Computed values

ThBi [Imma]; r2SCAN; DOS within ~0.4 eV of E$_{F}$: 0.938 states/eV per atom; highest zone-center phonon frequency of the computed cell: 127.9 cm⁻¹
La$_{3}$TiSb$_{5}$ [P6$_{3}$/mcm], under uniaxial strain of -3% in the [11$\bar{2}$0] direction; LAK (remark: doubtful); DOS within ~0.4 eV of E$_{F}$: 0.366 states/eV per atom
DyCuPb [P4$_{2}$/mmc]; r2SCAN; DOS within ~0.4 eV of E$_{F}$: 1.068 states/eV per atom; electron spin polarization in an energy window around E$_{F}$: -42.40 %; largest local spin magnetic moment μ$_{spin}$: 4.763 μ_B; relative energy vs. F$\bar{4}$3m ordering: 221.3 meV per atom
Ba$_{2}$CoPtN [P4/mmm], at 4 GPa; PBEsol; DOS within ~0.4 eV of E$_{F}$: 0.429 states/eV per atom; largest local spin magnetic moment μ$_{spin}$: 0.720 μ_B